gas-phase dissociative electron attachment e⁻ + TeMe → Te⁻ + CH3 by r²SCAN-D4//ωB97X-D3(BJ) (remark: not checked against measurements) → thermochemical threshold energy at 0 K 0.21 eV
F⁻ + SiClI⁺ ion-pair channel of gas-phase SiFClI under electron impact by CCSD(T)//ωB97X-D3(BJ) (remark: not checked against measurements) → thermochemical threshold energy at 0 K 10.41 eV
dissociative electron ionisation of an isolated BFI molecule into BF⁺, atomic iodine and 2 outgoing electrons by B2GP-PLYP-D3(BJ)//ωB97X-D3(BJ) (remark: not checked against measurements) → thermochemical threshold energy at 0 K 12.21 eV
the gas-phase dissociative electron attachment e⁻ + SiF3(OiPr) → SiF3⁻ + OiPr by CCSD(T)//ωB97X-D3(BJ) (remark: not checked against measurements) → thermochemical threshold energy at 0 K 3.20 eV
the gas-phase dissociative electron attachment e⁻ + HfEt(NMe2) → HfEt + NMe2⁻ by PBE0-D3(BJ)//ωB97X-D3(BJ) (remark: not checked against measurements; the spin-orbit correction may lower a closed shell slightly too much) → thermochemical threshold energy at 0 K 3.50 eV
the gas-phase ion-pair formation e⁻ + MnI(CO) → MnI⁻ + CO⁺ + e⁻ by ωB97M-V//ωB97X-D3(BJ) (remark: not checked against measurements) → thermochemical threshold energy at 0 K 13.13 eV
gas-phase dissociative ionization e⁻ + n-C3F7I → CF2ICF2 + CF3⁺ + 2 e⁻, parent molecule: heptafluoro-1-iodopropane by r²SCAN-D4//ωB97X-D3(BJ) → thermochemical threshold energy at 0 K 12.58 eV
the gas-phase ion-pair formation e⁻ + TiCl4(OMe2) → TiCl4⁻ + Me2O⁺ + e⁻ by r²SCAN-D4//ωB97X-D3(BJ) (remark: not checked against measurements) → thermochemical threshold energy at 0 K 7.40 eV
the gas-phase dissociative ionization e⁻ + CH2OMe → HCHO + CH3⁺ + 2 e⁻, parent molecule: methoxymethyl radical by CCSD(T)//ωB97X-D3(BJ) (remark: not checked against measurements) → thermochemical threshold energy at 0 K 10.10 eV
gas-phase ion-pair formation e⁻ + V(NEtMe) → V⁻ + NEtMe⁺ (rearranged) + e⁻ by B2GP-PLYP-D3(BJ)//ωB97X-D3(BJ) (remark: not checked against measurements) → thermochemical threshold energy at 0 K 7.62 eV
gas-phase dissociative ionization e⁻ + InMe2(CF3) → InMe(CF3)⁺ + CH3 + 2 e⁻ by ωB97M-V//ωB97X-D3(BJ) (remark: not checked against measurements) → thermochemical threshold energy at 0 K 9.54 eV
dissociative electron ionisation of an isolated MoOCl4 molecule into MoCl4⁺, atomic oxygen and 2 outgoing electrons by B2GP-PLYP-D3(BJ)//ωB97X-D3(BJ) (remark: not checked against measurements) → thermochemical threshold energy at 0 K 13.68 eV
the gas-phase ion-pair formation e⁻ + MnO(OH) → MnO⁺ + OH⁻ + e⁻ by r²SCAN-D4//ωB97X-D3(BJ) (remark: not checked against measurements) → thermochemical threshold energy at 0 K 10.78 eV
gas-phase TiF4⁺ production via e⁻ + TiF4(CO) → TiF4⁺ + CO + 2e⁻ by ωB97M-V//ωB97X-D3(BJ) (remark: not checked against measurements) → thermochemical threshold energy at 0 K 14.50 eV
gas-phase ion-pair formation e⁻ + YMe → Y⁺ + CH3⁻ + e⁻ by ωB97M-V//ωB97X-D3(BJ) (remark: not checked against measurements; a ground state's spin is unsure; spin-contaminated) → thermochemical threshold energy at 0 K 8.95 eV
gas-phase dissociative ionization e⁻ + Ti(NMe2)(OH)3 → Ti(NMe2)(OH)2 + OH⁺ + 2 e⁻ by ωB97M-V//ωB97X-D3(BJ) (remark: not checked against measurements) → thermochemical threshold energy at 0 K 17.41 eV